Simulation summary

Compound & Space group & System & Theory & Remark & ΔH_f [eV/atom] \\
\hline
monoclinic InSiTe3 & C2/m & - & r2SCAN+D3(BJ) & - & -0.30 \\
FeGa4In & I4/mcm & - & PET-OMat-S (machine-learned potential) & - & -0.01 \\
orthorhombic MoCoNi2Si5 & Imm2 & - & r²SCAN & - & -0.29 \\
tetragonal BaSn2Ge2 & I4/mmm & - & PET-OMat-S (machine-learned potential) & - & -0.30 \\
K2Pb2AsSb & P3m1 & - & HSE06 & - & -0.37 \\
monoclinic InGa3Te2Se2 & Cm & two-dimensional (2D) nanosheet, 1 layer & LDA & doubtful: it includes the strain energy of another functional's geometry & -0.34 \\
orthorhombic Zr3S & Cmcm & - & r²SCAN & - & -0.93 \\
rhombohedral Al3B4N7 & R3m & - & PBEsol & - & -1.07 \\